Computed values

r²SCAN predicts that Sr2NiO2Cl2 (I4/mmm) has a largest atomic magnetic moment of 1.54 Bohr magnetons and a spontaneous magnetization of 0.00 T.
r²SCAN predicts that Sr2NiReO6 (I4/m) (remark: the magnetic order is undecided) has a magnetic moment per atom of 0.30 Bohr magnetons per atom.
r²SCAN gives Li5Co3Mn2O10 (C2) a ρ of 4.70 g cm⁻³, a formation energy ΔE_cp relative to the most competing phases of 44 meV atom⁻¹ and a cohesive energy per atom of 4.74 eV per atom.
r2SCAN+rVV10 predicts that hexagonal In2BaAs2 (No. 194) has a ρ of 5.75 g cm⁻³, a formation energy ΔE_cp relative to the most competing phases of 7 meV atom⁻¹ and a cohesive energy per atom of 3.53 eV per atom.
r²SCAN predicts that monoclinic Pt3FeV2 (No. 13) has a largest atomic magnetic moment of 3.06 Bohr magnetons, a spontaneous magnetization of 0.00 T and an unsigned degree of spin polarisation at E_F of 14 %.
an optimally tuned hybrid (PBE-based) gives K2NiF4-type rubidium tetrafluorozincate an optimally tuned α_SR of 42.4 % and a spread of the Wannier function used for tuning of 0.87 Å².
r2SCAN+rVV10 gives Ac2O3 (P-3m1) a shear modulus of 42 GPa and a tensile modulus of 113 GPa.
r²SCAN gives cubic OsRuTiSi (No. 216) a formation energy per atom of -0.84 eV per atom.
r²SCAN gives cubic TiEuF6 (No. 225) a ρ of 3.39 g cm⁻³, a formation energy ΔE_cp relative to the most competing phases of 6 meV atom⁻¹ and a cohesive energy per atom of 5.41 eV per atom.
r²SCAN predicts that tetragonal RuTiO4 (No. 109) has an atomic volume of 10.5 A^3/atom.
r²SCAN gives cubic NiReV2 (No. 225) (no spin) a formation energy per atom of -0.17 eV per atom.
r2SCANh predicts that rhombohedral NbYCa2O6 (No. 146) has a calculated smallest direct band-gap energy E_g,dir of 5.33 eV and a ρ of 4.44 g cm⁻³.